{"formula": "amorphous ternary oxide containing gallium and zinc in a mole ratio of 1 to 2", "case": "O atom (bonded to 4 Zn; 3.03 Å from the defect) at interstitial H (charge -1; as a hydroxyl; nearest metals Zn at 2.2 Å, Zn at 2.4 Å, Zn at 2.4 Å, Zn at 2.5 Å and Zn at 2.6 Å)", "xc": "LAK on r2SCAN geometries", "remark": "such values missed their lab check; a learned potential made the glass; metals trap two of the electrons, and in HSE06 such forms are almost never as stable as charge +1; includes a lasting rearrangement of the glass; the sign means little, as η is near 1", "oxygen-17 quadrupolar coupling C_Q [MHz]": 1.88}
{"formula": "elementary step SiH3Cl* → SiH2Cl* + H* on CoSi(100) (Co/Si termination) precovered with 1.9 cyclopentadienyl (Cp) per nm²", "case": "supercell area of 1.56 nm²", "xc": "rev-vdW-DF2", "remark": "this method missed its lab check on clean surfaces' barriers", "Ea,rev (from separately adsorbed products) [eV]": 0.58, "transition-state energy relative to the gas-phase reactant [eV]": -1.22}
{"formula": "amorphous mixed oxide of indium, gallium and zinc in the atomic proportions 3:2:1", "case": "O atom (bonded to 2 In, 1 Ga and 1 Zn; 2.56 Å from the defect) at an O vacancy (charge +2; the missing O was bonded to 2 In and 1 Ga; nearest metals Ga at 2.3 Å, In at 2.5 Å, In at 2.6 Å, Zn at 2.9 Å and In at 3.1 Å)", "xc": "r²SCAN", "remark": "not checked against measurements; a learned potential made the glass; without the cell's charged background, about 0.2 eV higher per unit of positive charge; with the core hole its sign may differ", "O 1s binding energy shift in the initial-state approximation, relative to the O mean in the pristine film [eV]": 0.34, "initial-state oxygen 1s core-electron binding energy minus that of the same atom without the defect [eV]": -0.04}
{"formula": "amorphous mixed oxide of indium, gallium and zinc in the atomic proportions 2:1:3", "case": "In atom (bonded to 6 O; 3.76 Å from the defect) at interstitial H (charge +1; as a hydroxyl; nearest metals Zn at 2.2 Å, Zn at 2.4 Å, Zn at 2.4 Å, Zn at 2.5 Å and Zn at 3.2 Å)", "xc": "LAK on r2SCAN geometries", "remark": "such values missed their lab check, which had only other elements; a learned potential made the glass; includes a lasting rearrangement of the glass", "¹¹⁵In quadrupolar coupling constant C_Q [MHz]": -371}
{"formula": "HfZrO4", "sg": "Pc", "case": "Ga on Hf's site next to Y on Hf's site, polar orthorhombic phase, Hf and Zr in alternate (001) planes, charge -1, spin 1/2, about C1 symmetry, nucleus: Zr with 7 O at 2.02 to 2.27 Å, 2.27 Å from the atom with the most spin", "xc": "HSE06", "remark": "a lower, rearranged state exists; the isotropic part is numerically unsure by about 3 MHz; the isotropic part lacks core polarization", "smallest-magnitude principal value of the ⁹¹Zr hyperfine tensor [MHz]": 5.99, "⁹¹Zr principal hyperfine coupling constant of intermediate magnitude [MHz]": 6.30, "⁹¹Zr hyperfine interaction tensor eigenvalue of greatest magnitude [MHz]": 6.88}
{"formula": "amorphous HfO2 and amorphous SiO2 between TiN(001) electrodes with 1.7 more O per nm²", "case": "N on O's site (2.1 Å into the amorphous SiO2 from the electrode's outer plane; nearest its centre are N at 0.0 Å, Si at 1.7 Å and Ti at 1.7 Å) in a stack", "xc": "PBEsol on r2SCAN geometries", "remark": "atoms' shifts narrowly missed their lab check; one small model of the interface; the stack has a lower, rebuilt form", "initial-state N 1s binding energy shift due to the defect, for a single atom 3.2 Å from the defect centre [eV]": -0.12, "defect-induced O 1s core-level binding energy shift (initial-state approximation, mean of 3 atoms at 3.3 Å from the defect centre) [eV]": 0.00, "initial-state Si 2p binding energy shift due to the defect, for a single atom 3.4 Å from the defect centre [eV]": -0.03, "initial-state Ti 2p binding energy shift due to the defect, for a single atom 3.5 Å from the defect centre [eV]": 0.04, "initial-state Si 2p binding energy shift due to the defect, for a single atom 3.5 Å from the defect centre [eV]": -0.09, "initial-state Ti 2p binding energy shift due to the defect, for a single atom 3.6 Å from the defect centre [eV]": 0.01}
{"formula": "diffusion of the Si self-interstitial along the Σ9 (221)[1-10] symmetric tilt grain boundary in fluorite CoSi2", "xc": "RPBE", "remark": "not checked against measurements; the defect's lowest form includes an antisite, and might come apart", "segregation energy relative to the same defect in bulk CoSi2 (negative = favourable) [eV]": -0.31}
{"formula": "monoclinic ZrO2", "sg": "#14", "case": "point defect Tc_Zr, N↑ − N↓ equivalent to 2 μB at q = +1 and 3 μB at q = 0", "xc": "HSE06 + one-dimensional multiphonon theory", "remark": "from an extrapolated curve; other routes probably dominate; such values missed their lab check badly, and real capture can be far faster", "direct nonradiative multiphonon electron capture cross section at room temperature, initial charge state +1 [cm²]": 2.5e-20, "direct nonradiative multiphonon electron capture cross section at T = 150 K, initial charge state +1 [cm²]": 7.5e-21, "direct nonradiative multiphonon electron capture cross section at T = 450 K, initial charge state +1 [cm²]": 1.3e-19, "electron capture coefficient Cn at room temperature by direct multiphonon capture, initial charge state +1 [cm³/s]": 1.7e-13, "activation energy of the electron capture cross-section near 300 K, charge state +1 [eV]": 0.08}